Computed values

PuRu (space group Pm-3m) by AM05 (remark: doubtful) => net magnetic moment μ 2.13 Bohr magnetons per atom